{"compound": "NbMn", "system": "(010) film, about 11 Å thick ({110} on the underlying cubic axes), with Fe for the outermost Mn", "method": "vdW-DF-cx", "DOS near EF (about ±0.2 eV) [states/eV per atom]": 1.029, "spin polarization ratio near the Fermi energy [%]": 17.96, "max. atomic spin moment ms [Bohr magnetons]": 1.385}